- chalcopyrite MgSiP2 (space group I-42d), Y substituting for Mg, 1 in 10: mBJ (remark: doubtful) cell spin magnetic moment 0.333 μB, maximum local spin moment 0.104 μB
- tetragonal Ag2 Au1 Mg3 (space group P4/mmm), (110) facet, slab thickness = 9.3 Å: LDA (remark: doubtful) near-Fermi-level density of states (DOS, window half-width ≈ 0.2 eV) 0.305 states/eV per atom
- Mg1 Zn2 Zr1, (110)-oriented film, ~9 Å thick: PBEsol near-Fermi-level density of states (DOS, window half-width ≈ 0.2 eV) 0.672 states/eV per atom
- UPd2S4 (space group C2/c), neutral S-on-Pd antisite, 28-atom cell: PBEsol cell spin magnetic moment 7.999 μB, maximum local spin moment 1.847 μB